First-principles data

Compound & Symmetry & Method & Vibrational contribution to the free energy at 50 K [meV/atom] & Vibrational contribution to the free energy at 100 K [meV/atom] & Vibrational contribution to the free energy at 200 K [meV/atom] & Vibrational contribution to the free energy at 298 K [meV/atom] & Vibrational contribution to the free energy at 600 K [meV/atom] & Vibrational contribution to the free energy at 1000 K [meV/atom] \\
\hline
Zn$_{2}$SrBaF$_{8}$ & I$\bar{4}$ & r²SCAN & 41 & 37 & 20 & -7 & -130 & -351 \\
Rb2SnAs2 & Ibam & r²SCAN+rVV10 & 17 & 9 & -23 & -66 & -243 & -538 \\
marcasite-type OsP$_{2}$ & Pnnm & r²SCAN & 56 & 55 & 46 & 29 & -61 & -238 \\
Ga$_{5}$CoLu & P4/mmm & r²SCAN & 28 & 24 & 4 & -27 & -165 & -409 \\